Calculated properties

- L12 FeNi3 (Pm-3m): SevenNet-0 (machine-learned potential) (remark: doubtful: the cell and its end members may not have kept one structure) mixing enthalpy (reference states: Ni and Fe, both in space group Fm-3m) -40.48 meV atom⁻¹
- L10 FeNi: DFT-PBEsol (remark: doubtful: the cell and its end members may not have kept one structure) mixing enthalpy (reference states: Ni and Fe, both in space group Fm-3m) -85.29 meV atom⁻¹
- L12 Fe3Ni (Pm-3m, #221): DFT-PBE (remark: doubtful: it includes the strain energy of another functional's geometry) mixing enthalpy (reference states: Ni and Fe, both in space group Fm-3m) -98.63 meV atom⁻¹